Calculated properties

Crystal  Symmetry  System  Theory  Remark  Result
In3AlAs2P2  P3m1  -  mTASK  -  computed E_g^dir 1.801 eV
Ti3VC2Si2  P3m1  -  DFT-HSE06  -  electronic DOS in a window of about ±0.2 eV centered on the Fermi energy 0.447 states/eV per atom
Al5PSb4  I-4  -  DFT-r2SCAN  doubtful  average electron effective mass 0.35 m_0
CsK3H4  I4/mmm  at 4.5 GPa  r2SCAN+D3(BJ)  -  V/N 19.9 Å³ per atom
Mg4Se3Te  Cm  -  DFT-r2SCAN  -  minimum optical phonon frequency ω_min at the Γ point (imaginary modes negative) 50.78 1/cm
Si2STeSe2  Cm  -  PET-MAD-S 1.6+D3(BJ) (machine-learned potential)  -  V/N 29.4 Å³ per atom
SrZn3Ag2  P6/mmm  -  DFT-HSE06  -  computed bandgap 0.00 eV
SiGe5P8  Cc  -  DFT-r2SCAN  doubtful  average high-frequency dielectric constant 13.63; zero-frequency electronic refractive index (directional average) 3.692
Sr2N2Cl  C2/c  -3% biaxial strain in the (001) plane  DFT-PBEsol  without LO-TO splitting  ω_max(Γ) 1309 1/cm
YScCu2Ga2  P-3m1  -  DFT-r2SCAN  -  V/N 17.8 Å³ per atom
zinc-blende MgSe  F-43m  +2.4% biaxial strain in the (111) plane  DFT-PBEsol  -  V/N 26.9 Å³ per atom
ZrPd2Cu  I4/mmm  -  DFT-r2SCAN  -  formation energy per atom -0.62 eV atom⁻¹
Mo2Rh  I4/mmm  -  DFT-PBEsol  -  V/N 14.7 Å³ per atom
SrPb3S4  Cmmm  -  DFT-r2SCAN  -  unit-cell parameter a 8.486 Å; b 11.99 Å; cell parameter along the c axis 4.239 Å; mass per unit volume 6.447 g/cm3; average nearest-neighbour interatomic distance 2.994 Å
VPb2Cl6  C2/m  -  r2SCAN+rVV10  -  mass per unit volume 4.925 g/cm3; average nearest-neighbour interatomic distance 2.613 Å; unit-cell parameter a 14.69 Å; b 3.876 Å; cell parameter along the c axis 8.031 Å; ∠(a, c) of the conventional cell 91.47 deg
Bi4P2Se3  P-3m1  -  PET-MAD-S 1.6+D3(BJ) (machine-learned potential)  -  Voigt–Reuss–Hill shear modulus 25.74 GPa; E_Hill 64.71 GPa; stiffness matrix element C11 91.35 GPa; stiffness matrix element C12 27.59 GPa; stiffness matrix element C13 28.53 GPa; stiffness matrix element C33 57.16 GPa